DFT results

Cl diffusion along the Σ5 (001) twist grain boundary in fcc Rh by PBEsol (remark: the same calculation in r2SCAN missed its lab check) -> activation enthalpy of diffusion in the [310] direction, including any defect formation enthalpy 1.92 eV, activation enthalpy of diffusion in the [-130] direction, including any defect formation enthalpy 1.94 eV
intergranular nitrogen diffusion along the Σ3(111)[1-10] symmetrical tilt boundary in fcc iridium by r2SCAN (remark: this method missed its lab check) -> activation enthalpy of diffusion in the [1-10] direction, including any defect formation enthalpy 2.02 eV, activation enthalpy of diffusion in the [11-2] direction, including any defect formation enthalpy 2.02 eV, minimum activation energy over directions, referenced to bulk diffusion -0.25 eV, ΔQ + E_seg for the direction of lowest activation energy, with ΔQ = Qgb − Q_bulk -0.33 eV
F transport along the symmetric Σ13 (431)[-111] tilt grain boundary in bcc Mo by r2SCAN (remark: this method missed its lab check) -> activation enthalpy of diffusion in the [-111] direction, including any defect formation enthalpy 0.70 eV, activation enthalpy of diffusion in the [2-57] direction, including any defect formation enthalpy 1.69 eV, minimum activation energy over directions, referenced to bulk diffusion 0.13 eV, ΔQ + E_seg for the direction of lowest activation energy, with ΔQ = Qgb − Q_bulk -2.29 eV